Calculations on a C dangling bond (backed by three Si, a C adatom over a second-layer C) with added F near the interface of SiO2 on the polar faces of 4H-SiC (model 2) (0.4 Å into the amorphous SiO2 from interface 1, the Si face, (0001), of 4H-SiC against SiO2) with DFT-HSE06 (remark: one site in one model; the site was built around H, so may be tight; a lower structure may be missing; not checked against measurements) yield a ΔEr for passivation at EF = (Ec + Ev)/2 of 4H-SiC (atoms exchanged with F2 molecules, negative = exothermic) of -3.04 eV and a reaction energy of passivation by HF with 1/2 H2 released (negative if exothermic), EF at mid-gap of 4H-SiC of -0.14 eV.